Simulation summary

| compound | system | functional | remark | Eb (positive if bound) vs. interstitial F 7.0 Å into amorphous InGaZnO₄, EF at the valence band maximum of amorphous InGaZnO₄ [eV] | F binding energy relative to interstitial F 7.0 Å into a-InGaZnO₄, positive if bound, EF at midgap of a-InGaZnO₄ [eV] | binding energy versus interstitial F 7.0 Å into amorphous InGaZnO₄, positive if bound, n-type limit with EF at the a-InGaZnO₄ CBM [eV] |
|---|---|---|---|---|---|---|
| Sn_Ga+F near the a-SiO₂/a-InGaZnO₄ interface (model 2) | distance from interface 1 into the amorphous InGaZnO₄: 6.3 Å | r²SCAN | one site in one model; includes a wider rearrangement of the stack; not checked against measurements | 0.00 | 0.54 | 0.54 |